1. amorphous indium gallium zinc oxide with an atomic ratio of In:Ga:Zn = 3:1:1, O atom (bonded to 3 In and 1 Zn; 3.77 Å from the defect) at interstitial H (charge -1; as H on metal; nearest metals Zn at 1.6 Å, In at 1.9 Å, In at 3.0 Å, In at 3.4 Å and In at 3.5 Å): r²SCAN (remark: such values missed their lab check; a learned potential made the glass; usually not the lowest form at this charge; the sign means little, as η is near 1) NQCC C_Q for ¹⁷O -0.76 MHz, quadrupolar asymmetry parameter ηQ 0.96
2. reaction Me-amd* + O* → CH3NC(CH3)NCH2* + OH* on the (111) facet of copper, Me-amd: N,N'-dimethylacetamidinate: rev-vdW-DF2 C-H bond length in the transition state (breaking bond) 1.45 Å, transition-state H–O distance for the bond being formed 1.16 Å, ν‡ (magnitude of the imaginary frequency, fixed slab) 1192 cm^-1, Bader charge on the adsorbate in the transition state (net) -1.08 e, ZPE(TS) − ZPE(reactant state) -0.16 eV
3. β-Ga2O3 [C2/m], Mg-Fe pair (Mg_Ga–Fe_Ga), charge 0, spin 2, on the Ga site with 6 O at a mean 2.00 Å and the Ga site with 6 O at a mean 2.00 Å, about C1 symmetry, nucleus: O with 2 Ga at 1.87 to 1.99 Å and 1 Fe at 1.89 Å, 1.89 Å from the atom with the most spin: DD-PBE0 on HSE06 geometries isotropic part of the ¹⁷O hyperfine tensor -8.60 MHz, uniaxial hyperfine constant b of the oxygen-17 nucleus (A∥ = a + 2b) -2.40 MHz, CQ(¹⁷O) 5.59 MHz, local spin population from Voronoi analysis 0.036 electrons
4. reaction Rh(acac)(cod)* → Rh(cyclo[CH2CH2CHCHCH2CHCHCH])(acac)* + H* on Rh(211) precovered with 7.3 CO per nm², 1.78 nm² cell, acac: acetylacetonate, cod: 1,5-cyclooctadiene: harmonic transition-state theory on r2SCAN+rVV10//rev-vdW-DF2 (remark: the same calculation in rev-vdW-DF2 missed its lab check on clean surfaces' barriers; the slab's lower magnetic state isn't used; may be too fast, as any rise to the separated fragments isn't counted) 200 °C forward rate constant, log10(k/s⁻¹) 0.8, 300 °C forward rate constant, log10(k/s⁻¹) 2.8, 400 °C forward rate constant, log10(k/s⁻¹) 4.2
5. Cl/Si0.5Ge0.5(100)-(2×1) at a coverage of one Cl on each dimer atom, etch step (*Si)SiCl3 + *Ge-Cl → *Si-*Ge + SiCl4(g), where the two that stay were already bonded before the step (SiCl4 leaving, with a neighbour's Cl; once the site has reacted with 2 Cl2), cleaving the 2.46 Å bond of the Si initially bound to Cl (2.05, 2.05, 2.06 Å) and a second Si (2.46 Å), 1.22 nm² slab cell: rev-vdW-DF2//r2SCAN+rVV10 (remark: r2SCAN+rVV10 missed its lab check on barriers; includes the strain of a crowded layer; may include the relief of strain in an etched pit; one random arrangement of the alloy) backward activation energy Ea,b (adsorbed products as reference) 1.24 eV
6. interstitial Ga near the a-SiO2/a-InGaZnO4 interface in structure model 2, 0.5 Å into the amorphous InGaZnO4 from interface 2, bonded to 5 O at charge +3, bonded to 1 In + 3 O at charge +1: HISS (remark: one site in one model; includes a wider rearrangement of the stack; the defect moves or rebonds away from this site; not converged with the cell's size; its depth differs with its charge; the same calculation in HSE06 missed its lab check) disproportionation energy U_eff for 2 D^q → D^(q+1) + D^(q−1), q = +2 -2.25 eV
7. gas-phase conversion of HfCl4 to Hf(SiCl3)Cl3 via silylation by Si2Cl6 with release of SiCl4: PW6B95-D3(BJ)//ωB97X-D3(BJ) (remark: not checked against measurements) enthalpy barrier at 298 K with respect to the free reactants on the singlet potential energy surface 158.2 kJ/mol
8. Al2MgO4 spinel, Pt in an interstitial position (Pt_i): G₀W₀@r2SCAN + r2SCAN relaxation energies (remark: a lower state may be missing; spin-orbit coupling matters here, and is left out; less sure for a partly filled d or f shell; an unsure finite-size correction; the host's gap may be too narrow; the guest may have taken a host atom's site; not converged with the cell's size; not checked against measurements) transition level (4+/2+) above Ev 2.77 eV
9. cyclo-C(CH2)CHCHCHCH adsorbed on the Hf/N-terminated HfN(100) surface: RPBE//rev-vdW-DF2 (remark: the same calculation in rev-vdW-DF2 missed its lab check on binding energies) harmonic Gibbs free energy of adsorption at 10 Pa and 200 °C -0.69 eV, harmonic Gibbs free energy of adsorption at 10 Pa and 300 °C -0.42 eV, harmonic Gibbs free energy of adsorption at 10 Pa and 400 °C -0.15 eV
10. SiH3CH3* dissociation to SiH2CH3* + H* on the Ru/Si termination of CsCl-type RuSi(110), Si-precovered at 14.4 nm⁻², slab cell with a surface area of 0.97 nm²: optB88-vdW//rev-vdW-DF2 (remark: the same calculation in rev-vdW-DF2 missed its lab check on clean surfaces' barriers; it binds differently on the clean surface) coverage-induced shift of the transition-state energy from its clean-surface value, both relative to the gas phase 1.56 eV
11. rutile SnO2 [P42/mnm], vanadium (V, which isn't a vacancy) on Sn's site, charge 0, spin 1/2, about D2h symmetry, nucleus: Sn with 6 O at 2.05 to 2.08 Å, 3.17 Å from the atom with the most spin, mean of 2 alike: DD-PBE0 on HSE06 geometries local spin population from Voronoi analysis 0.009 electrons
12. cuprite (Cu2O), S in an interstitial position (S_i), at the global minimum of its migration energy profile: DD-r2SCAN (remark: a rival form or path lies close; depends on the cell's size; not checked against measurements) defect relaxation volume for q = 0 19.6 Å³
13. 4H-SiC (P63mc) at a substitutional Pb doping level of 7.6×10²⁰/cm³ (1.56% of Si lattice sites), neutral dopant in a periodic supercell, hexagonal site with 4 C neighbors, undoped r2SCAN lattice parameters, 3m site symmetry, without SOC: r²SCAN (remark: not checked against measurements; another form is close in energy, and other methods may prefer it) conduction-band velocity normalised to the undoped value, after correction for supercell folding, at the energy to which one electron per dopant would fill the band 1.01, unfolded conduction band (CB) weight at the Fermi level for an electron density equal to the dopant density 96 %, Pb contribution to the conduction band at the energy reached by filling it with one electron per dopant 1.0 %, site-projected conduction-band weight (replaced atom, before doping, at the level reached with one electron per dopant) 1.2 %
14. bixbyite Y2O3, Sn hopping between interstitial positions, path: the lowest for long-range travel, charge +4: HSE06 (remark: not checked against measurements) Em 1.75 eV, volume of migration, defined as +∂Em/∂p 8.2 Å³, minimum ∂Em/∂ε_biax over orientations, (001) plane, tensile strain positive -313 meV/%, biaxial strain sensitivity of the activation energy for migration, (001) plane, tension positive, signed maximum over orientations 71 meV/%, min. dE_m/dε over orientations (uniaxial stress ∥ [110], tensile ε > 0) -222 meV/%, max. dE_m/dε over orientations (uniaxial stress ∥ [110], tensile ε > 0) 131 meV/%
15. Ge4Se3S [P-1], Sb-on-S substitution (Sb_S), ordered phase of the alloy: DD-RSH-CAM (remark: may be too deep; this method missed its lab check) acceptor level (0/1-) above Ev 0.37 eV, acceptor level (0/1-) below Ec 1.04 eV
16. amorphous In-Ga oxide (In:Ga = 1:1), Ga atom (neighbours O at 1.82, 1.89 and 1.93 Å; H at 1.56 Å; nearest metal Ga at 2.88 Å; 1.56 Å from the defect) at an O vacancy with one H 3.0 Å away (charge +1; as H on metal; the missing O was bonded to 2 In and 2 Ga; the metals nearest to the vacant site are In at 2.2 Å, Ga at 2.4 Å, Ga at 2.4 Å, In at 2.8 Å and Ga at 3.4 Å): LAK on r2SCAN geometries (remark: such values missed their lab check; a learned potential made the glass) C_Q (e²qQ/h) of ⁷¹Ga 26.3 MHz, quadrupolar asymmetry parameter ηQ 0.86
17. hydroxylated α-Al2O3(0001), with 15.3 bridging OH per nm², reaction O-H* + O-SiH(NMe2)2* → (O)2SiH(NMe2)* + HNMe2 (later ligand exchange; following O-H* + SiH(NMe2)3 → O-SiH(NMe2)2* + HNMe2; the grafted Si is bonded to one O of the surface), 1.37 nm² cell: r2SCAN+rVV10 Bader net atomic charge on the reacting H atom, transition state 0.52 e, Bader net atomic charge on the reacting Si atom, transition state 3.16 e, Bader net atomic charge on the reacting N atom, transition state -1.32 e
18. gaseous In(CF3)2, name: bis(trifluoromethyl)indium: binary-encounter-Bethe (BEB) theory on G0W0 levels//ωB97X-D3(BJ) (remark: this method missed its lab check) peak total electron-impact ionisation cross-section 14.3 Å²
19. surface reaction HfF4* + SiI3* → HfF3* + SiFI3* on an Si-terminated (210) slab of HfSi (axes b < c < a): rev-vdW-DF2 (remark: this method puts whole depositions too far uphill; an adsorbate has partly split) reaction energy relative to isolated adsorbed species, without coadsorbate interactions 0.99 eV
20. ferroelectric orthorhombic HfO2, Ta-Mg pair (Ta_Hf–Mg_Hf), charge 0, spin 1/2, about C1 symmetry, nucleus: Mg with 7 O at 2.10 to 2.44 Å, part of the defect, 2.1 Å from the atom with the most spin: HSE06 (remark: this charge is never the stable one; the electron may be partly the host's own; the isotropic part lacks core polarization) ²⁵Mg principal hyperfine coupling constant of smallest magnitude 2.26 MHz, intermediate-magnitude principal value of the ²⁵Mg hyperfine tensor 2.99 MHz, ²⁵Mg principal hyperfine coupling constant of largest magnitude 3.01 MHz
21. stepped Al(100) surface with a single Au adatom at a close-packed step: transition-state theory on PBEsol with r2SCAN+rVV10's prefactor (remark: the same calculation in r2SCAN+rVV10 missed its lab check on barriers; the prefactor is assumed, and may be tenfold off) single-path rate of adatom descent at the step via atomic exchange at 25 °C 5400 s⁻¹, single-path rate of adatom descent at the step via atomic exchange at 100 °C 300000 s⁻¹, single-path rate of adatom descent at the step via atomic exchange at 250 °C 3e+07 s⁻¹, single-path rate of adatom descent at the step via atomic exchange at 400 °C 3.7e+08 s⁻¹
22. extra Ni atom in OSG (SiCOH) with a CH3:Si ratio of 1:3, charge state q = +1, arithmetic mean over cells: r2SCAN+rVV10 on r2SCAN geometries (remark: not checked against measurements; the glass is a bond-switching model; an electronic state is unsure; a saddle is unconfirmed; a lower path may be missing) Em (10 Å, from lowest-energy site) 0.88 eV
23. clean cubic TaN(100) in a distorted geometry, Ge atom (in Cl2Ge; bonded to 2 Cl, and to Ta of the surface) of reacted GeCl4 (split into Cl2Ge (on Ta) and 2 × Cl (on Ta)), adsorbate coverage of 0.65 per nm²: r2SCAN ΔSCF on r2SCAN+rVV10 geometries (remark: its lab check passed, but had no case like this; the thin slab distorts; the surface is metastable, as it has a lower form; the slab is probably too thin, so it may be 0.4 eV off; a 3p hole stands in for the 3d one; other products may be lower) EB(Ge 3d5/2) (EF = 0, calibrated to one experimental line) 29.50 eV
24. Q³ α-cristobalite SiO2(101) surface (4.9 SiOH nm⁻²), band of the Si-O stretch of OH bonded to Si (mixed with the bend of OH bonded to Si; motion of the slab's own bonds; 6 modes per cell) at the reacting site before the step O-H* + SiMe3(NC4H8) → O-SiMe2(NC4H8)* + CH4, 1.6 nm² per periodic cell: rev-vdW-DF2 (remark: not checked against measurements) IR intensity per cell with the field normal to the surface 400 km/mol
25. Si2N2O [Cmc21], Cr migration by the interstitial mechanism, path: the lowest for long-range travel along one line, charge +1: GGA-PBEsol (remark: the supercell may bias an open shell's anisotropy; not checked against measurements) rate of change of the diffusion barrier with equibiaxial tensile strain in the (001) plane -97 meV/%, strain sensitivity of the diffusion (migration) barrier, ∂Em/∂ε, uniaxial stress along [100], tension positive -4 meV/%
26. the reaction HCOOH* → HCO* + OH* on Ru(10-15) precovered with 5.9 C2H5 per nm², 1.35 nm² cell: RPBE//rev-vdW-DF2 (remark: the layer rearranges into a higher form than its reference, and a lower one may exist; the layer has a lower arrangement that the search missed; the barrier may be too high, as the path starts above the reactants' lowest state; the search may have missed a lower arrangement of the layer; the reactant is unbound in this method, so this means little) energy barrier for the surface reaction from the adsorbed initial state 0.90 eV
27. MgZnO2 (Pmc21) with Hf replacing 12.5% of the Zn atoms, i.e. 2.6×10²¹ Hf atoms per cm³, chemically ordered alloy, periodic neutral impurities, r2SCAN lattice of the undoped host, spin-orbit coupling neglected: TASK on r2SCAN geometries (remark: not checked against measurements; the host is distorted throughout the cell; one dopant per cell can't show mixed charge states) number of mobile carriers per dopant in the bands of the host 0.00
28. wurtzite GaN [P63mc], Ag on Ga's site, charge 0, spin 1, about Cs symmetry, nucleus: Ga with 4 N at 1.94 to 1.95 Å, 1.94 Å from the atom with the most spin, mean of 2 alike, the higher in axial coupling's size of 2 such: r2SCAN on HSE06 geometries (remark: the isotropic part lacks core polarization; in a test radical the isotropic part was over 25% off the all-electron value) A_iso(⁶⁹Ga) -30.4 MHz, Ga-69 dipolar hyperfine constant A_dip (A∥ = A_iso + 2A_dip) 0.92 MHz
29. reaction Mo(PF3)6(g) + 4 Si2Cl6(g) → MoSi2(s) + 6 SiCl4(g) + 6 PF3(g), per Mo(PF3)6 consumed: RPBE//rev-vdW-DF2 (remark: this method missed its lab check, putting depositions too far uphill) ΔE_rxn (electronic) 0.00 eV, free energy change of the reaction at 200 °C, 1 bar of each gas -5.48 eV, free energy change of the reaction at 300 °C, 1 bar of each gas -6.50 eV, free energy change of the reaction at 400 °C, 1 bar of each gas -7.49 eV
30. NH2/NH-terminated β-Si3N4(0001) (6.0 NH2 nm⁻², 6.0 NH nm⁻²), band of the wag of NH2 bonded to Hf and Si (mixed with the rock of NH2 bonded to Si; the 3rd highest in wavenumber of 4 such; one mode per cell) at the reacting site after the step N-H* + HfBr4 → N-HfBr3* + HBr, 1.5 nm² per periodic cell: GGA-PBEsol (remark: such values missed their lab check in r2SCAN+rVV10; the product may have lower forms) harmonic frequency 863 cm^-1
31. aqueous conversion of [La(SO4)(H2O)8]⁺ (capped square antiprismatic, singlet, ligand bound by 1 sulfuryl O) to [La(SO4)(H2O)7]⁺ (square antiprismatic, singlet, ligand bound by 1 sulfuryl O), balanced by liquid water; ligand, in any protonation state: sulfate: ωB97M-V/SMD//B3LYP-D4 with no outer waters (remark: not checked against measurements) standard Gibbs energy change (ΔG°, 25 °C) -6.8 kJ/mol
32. gas-phase dissociation Hf(iPr)(NMe2)3⁺ → Hf(iPr)(NMe2)2 + NMe2⁺ (rearranged): ωB97M-V//ωB97X-D3(BJ) (remark: not checked against measurements) dissociation energy at 0 K 3.12 eV